Q: What does r2SCAN on r2SCAN+rVV10 geometries give for an O atom (in C8H11O2Si; bonded to C and Si) of the adsorbed product of the step O-H* + SiPh(OMe)3 → O-SiPh(OMe)2* + MeOH on amorphous SiO2 with 4.1 OH per nm² (coverage 0.69 per nm²) (remark: one small patch, and a learned potential made the glass; the surface is metastable, as it has a lower form; the product may have lower forms)?
A: The Bader charge of O (ground state) is -1.39 e, the Bader charge of O (with the core hole, counting its charge) is -0.78 e and the adsorbate's gain of Bader electrons with the core hole (which overstates the charge transfer) is 0.08.

Task: estimate the r²SCAN result for a defect pair of a vacancy on the oxygen sublattice and a vacancy on the oxygen sublattice in β-gallia [C2/m, monoclinic] (charge +2, on the O site with 3 Ga at 1.84 to 1.94 Å, atom: O with 4 Ga at 1.93 to 2.10 Å, 2.5 Å from the defect) (remark: the vacancy's electrons may be shared out unevenly).
Answer: Bader charge of O (ground state) -1.30 e and change in the Bader charge of O (from the perfect crystal) 0.01 e

Q: What does r²SCAN give for an additional O atom in a-Ru₇₀Ta₃₀ (in one cell, at the highest saddle of the easiest endless path, with nearby atoms Ta 1.96, Ta 1.97, Ru 2.12 Å away) (remark: a learned potential made the glass)?
A: The Bader charge of O is -1.21 e, the rough partial volume of O is 8.9 Å³ and the largest displacement of a host atom (one of Ta) is 0.45 Å.

Q: What does r2SCAN on r2SCAN+rVV10 geometries give for an O atom (in C6H15O3Si; bonded to C and Si) of the adsorbed product of the step O-H* + Si(OEt)4 → O-Si(OEt)3* + EtOH on monoclinic HfO₂(1̄11) hydroxylated to 2.3 bridged and 2.3 terminal OH groups/nm² (adsorbate coverage of 0.76 per nm²) (remark: the product may have lower forms)?
A: The Bader charge of O (ground state) is -1.38 e, the Bader charge of O (with the core hole, counting its charge) is -0.78 e and the adsorbate's gain of Bader electrons with the core hole (which overstates the charge transfer) is 0.15.